r2SCAN+rVV10 gives BaLa5Bi6 (C2/m) a calculated band gap of 0.00 eV. r2SCAN+rVV10 gives CePrGeBr₂ (P3m1) a nearest neighbours (Ce–Ge) of 3.01 Å, a nearest neighbours (Pr–Ge) of 3.02 Å, a nearest neighbours (Ce–Br) of 3.05 Å and a nearest neighbours (Pr–Br) of 3.07 Å. r2SCAN meta-GGA predicts that Y₂GeP (Cmcm) has a mean Bader basin volume (Y) of 16.0 Å³, a mean Bader basin volume (Ge) of 28.3 Å³ and a mean Bader basin volume (P) of 31.6 Å³. r2SCAN meta-GGA predicts that Ti₅WC₆ (C2/m) has a permittivity at 633 nm (ε1) of 11 and a permittivity at 633 nm (ε2) of 11. r2SCAN+U predicts that Ni₄B₂S₆O₂₅ (P3̄) has a bulk modulus of 69 GPa. r2SCAN meta-GGA gives NaMgGa(SO4)3 (R3c) an electron effective mass of 0.53 electron masses. r2SCAN meta-GGA predicts that SrAu₈Al₄ (I4/mmm) has an electrons per atom (filled shells, Au 5d) of 9.7, a band centre from the Fermi level (filled shells, Au 5d) of -5.04 eV, an electrons per atom (filled shells, Al 3p) of 2.6 and a band centre from the Fermi level (filled shells, Al 3p) of -4.27 eV. r2SCAN meta-GGA predicts that LaMgAgSn₂ (I4̄m2) has a formation energy of -0.50 eV per atom. r2SCAN meta-GGA predicts that EuLu₂F₈ (C2/m) has a volume of 12.7 Å³ per atom. r2SCAN meta-GGA gives Sr₃Rh₂Ge₇ (Cmmm) a mean Bader charge (Sr) of 1.35 e, a mean Bader charge (Rh) of -0.88 e and a mean Bader charge (Ge) of -0.33 e. r2SCAN+U predicts that Sr₂La₆Cu₃IrO₁₆ (C2/m) has an electrons per atom (filled shells, La 5d) of 1.2, a band centre from the valence band top (filled shells, La 5d) of -3.35 eV, an electrons per atom (filled shells, La 4f) of 0.2, a band centre from the valence band top (filled shells, La 4f) of -2.49 eV, an electrons per atom (filled shells, Cu 3d) of 9.2 and a band centre from the valence band top (filled shells, Cu 3d) of -4.13 eV. r2SCAN+rVV10 predicts that K₂PbI₄ (Cmmm) has an electron density of states mass of 1.9 m_e, an effective density of conduction states at 300 K of 6.8e+19 per cm³, a distance to the next conduction band of 0.66 eV, a hole mass of 2.5 m_e, a hole density of states mass of 8.4 m_e and an effective density of valence states at 300 K of 6.1e+20 per cm³. r2SCAN+rVV10 gives BaAgAuGeS₄ (C2) a calculated least direct gap slope with log volume of 3.84 eV and a hydrostatic bulk modulus of 38.2 GPa. r2SCAN meta-GGA predicts that Zr₆CCl₁₄ (Cmce) has an energy above hull of 0.0 meV/atom, a cohesive energy of 4.93 eV/atom and a density of 3.35 g/cm³. r2SCAN+U predicts that CuGeTeO₆ (C2/c) has a formation energy of -1.29 eV per atom. r2SCAN+U gives CaCr(PO4)2 (C2/m) an elastic constant (C11) of 143 GPa, an elastic constant (C12) of 63.3 GPa, an elastic constant (C13) of 33.3 GPa, an elastic constant (C22) of 265 GPa, an elastic constant (C23) of 68.4 GPa and an elastic constant (C33) of 130 GPa.